| Crystal | Case | Theory | Remark | Adsorption energy, negative when adsorption is favourable [eV] |
|---|---|---|---|---|
| In(NMe2)3 adsorbed on hydroxylated α-Al2O3(0001), with 15.3 bridging OH per nm² | coverage 0.73 × 10¹⁴ cm⁻², molecular state | HSE06-D3//r2SCAN+rVV10 | not checked against measurements; counts from the monomer, though the vapour can be largely dimers | -2.48 |
| N<sub>2</sub>O on hydroxylated α-cristobalite SiO<sub>2</sub>(101) with 4.9 Q3 silanols per nm² | coverage 0.61 × 10¹⁴ cm⁻², molecular state | ωB97M-V//r2SCAN+rVV10 | the same calculation in r2SCAN+rVV10 missed its lab check | -0.26 |